Simulation summary

compound & system & functional & average DOS within approximately ±0.2 eV of the Fermi level [states/eV per atom] \\
\hline
A15 W & (110) slab, slab thickness = 11.6 Å & HSE06 & 0.651 \\